Simulation summary

Compound  Symmetry  System  Functional  Result
Cu5Mn7O16  C2/m, no. 12  -  r2SCAN+U  heat of formation -1.54 eV atom⁻¹
SrSi6N8  Imm2, no. 44  temperature: 300, grain: 1  hybrid DFT (HSE06)  directionally averaged lattice thermal conductivity κ_L of the isotopically pure crystal at 300 K from the HSE06 phonon BTE 14.09 W m-1 K-1; proportion of heat-carrying phonon scattering due to 4-phonon interactions at 300 K (Peierls-Boltzmann equation, HSE06 hybrid functional) 10.8 %; phonon MFP at 50% of cumulative κ_L at 300 K from the HSE06 Boltzmann transport equation 21.4 nm
barium dititanate  Cmcm, no. 63  -  TASK  calculated TASK lowest direct band gap minus fundamental band gap 0.09 eV
bismuth magnesium titanate  R3, no. 146  temperature: 300  hybrid DFT (HSE06)  κ_L along the highest-κ_L direction (BTE, HSE06, 300 K) 2.38 W m-1 K-1; directionally averaged lattice thermal conductivity κ_L of the isotopically pure crystal at 300 K from the HSE06 phonon BTE 2.33 W m-1 K-1; proportion of heat-carrying phonon scattering due to 4-phonon interactions at 300 K (Peierls-Boltzmann equation, HSE06 hybrid functional) 20.3 %; phonon MFP at 50% of cumulative κ_L at 300 K from the HSE06 Boltzmann transport equation 25.9 nm; BTE-calculated a-axis lattice thermal conductivity κ_L at T = 300 K at the HSE06 level 2.38 W m-1 K-1; BTE-calculated LTC along the b axis at 300 K using HSE06 2.38 W m-1 K-1
cesium titanium(IV) iodide  Fm-3m, no. 225  temperature: 600, doping: 21  scattering in proportion to the density of states in r2SCAN with spin-orbit coupling  thermopower at 600 K for electron doping of 10²¹ cm⁻³ in the DOS scattering model -128 μV K⁻¹; Seebeck coefficient α with DOS-proportional scattering at a p-type doping level of 10²¹ cm⁻³ and 600 K 79 μV K⁻¹
Li3BiO4  P2/c, no. 13  -  DFT (r2SCAN)  magnetic moment per atom 0.00 Bohr magnetons per atom
MgFeGaO4  Imma  (001) surface  DFT (r2SCAN)  specific surface energy 1.18 J m⁻²
ZrWMo  Imma, no. 74  (103) facet  DFT (r2SCAN)  vacuum work function 3.87 eV
Mg2VN3  Cmc21  temperature: 300  hybrid DFT (HSE06)  c-axis lattice thermal conductivity at 300 K from the Boltzmann transport equation with HSE06 36.60 W m-1 K-1
SnP4O12  Pbcn  -  DFT (r2SCAN)  compression modulus 22 GPa
KBaYB6O12  R3, no. 146  -  DFT (r2SCAN)  heat of formation -2.87 eV atom⁻¹
Li2PdO3  C2/m, no. 12  -  DFT (r2SCAN)  κ_lat along the a axis at 300 K from the phonon Boltzmann equation in r2SCAN 7.50 W m-1 K-1; κ_ph(300 K) parallel to b from the Peierls–Boltzmann equation at the r²SCAN level 6.58 W m-1 K-1; lattice thermal conductivity along [001] at 300 K obtained by solving the BTE with r2SCAN force constants 4.67 W m-1 K-1; cutoff MFP giving half of the total lattice thermal conductivity at 300 K by the BTE with the r2SCAN meta-GGA 20.8 nm; isotopically pure average lattice thermal conductivity at 300 K (r2SCAN, BTE) 6.15 W m-1 K-1; four-phonon (4ph) share of scattering among the phonons responsible for heat transport at 300 K from the Peierls–Boltzmann equation in r2SCAN 14.0 %
Sc2MgGe2  P4/mbm, no. 127  (210) facet  DFT (r2SCAN)  vacuum work function 4.17 eV
BaSrCoN2  C2/m, no. 12  temperature: 300  Boltzmann equation in the hybrid HSE06  average phonon broadening relative to mode frequency at 300 K from the BTE with the HSE06 hybrid functional 6.90 %; off-diagonal fraction κ_OD/κ_L at 300 K from phonon Boltzmann transport at the HSE06 level 20.27 %
digallium tritelluride  Cc, no. 9  -  a fit to the RPA's screening (on r2SCAN's bands)  screening parameter μ 1.14 Å⁻¹
CsNa2AsO4  I-42m, no. 121  -  hybrid DFT (HSE06)  calculated band gap 5.22 eV